At the DFT-PBEsol level, ScYGa2N4 (Pm) shows a calculated minimum direct energy gap of 1.941 eV.
According to AM05, NaBH4 (Cmcm) has a calculated minimum direct energy gap of 6.481 eV.
At the DFT-r2SCAN level, anhydrite (CaSO4) (under biaxial strain of -2.4% in the (001) plane, other dimensions fixed) shows a calculated minimum direct energy gap of 7.723 eV.
According to DFT-HSE06, PbGeTi2O6 (P4/mmm) has a calculated minimum direct energy gap of 3.017 eV.
According to PBE0@PBE, InNbO4 (P-4m2) has a calculated minimum direct energy gap of 5.042 eV.
At the PBE0@PBE level, Na2CO3 (C2/m) (under biaxial strain of +1.5% in the (001) plane, other dimensions fixed) shows a calculated minimum direct energy gap of 6.367 eV.
At the GW (G₀W₀@PBE) level, CsKCl2 (R-3m) shows a calculated minimum direct energy gap of 7.670 eV.
According to GW (G₀W₀@PBE), In3GaS6 (R3) has a calculated minimum direct energy gap of 1.169 eV.